PBE0-D3(BJ) run on gas-phase reaction ScCp2(iPr) → ScCp2 + iPr finished: R(Sc-C_LG) in the reactant, LG = leaving group = 2.221 Å, total Wiberg-Mayer bond order to the leaving ligand = 0.68, relaxed bond force constant k_relaxed for the bond that dissociates = 146 N/m, q_Bader(LG), reactant (LG = leaving group) = -0.57 e, electronic dissociation energy to unrelaxed fragments = 284 kJ/mol
PBE0-D3(BJ) run on the gas-phase reaction ScCp2(vinyl) → ScCp2 + vinyl finished: R(Sc-C_LG) in the reactant, LG = leaving group = 2.221 Å, total Wiberg-Mayer bond order to the leaving ligand = 0.70, relaxed bond force constant k_relaxed for the bond that dissociates = 151 N/m, q_Bader(LG), reactant (LG = leaving group) = -0.66 e, electronic dissociation energy to unrelaxed fragments = 351 kJ/mol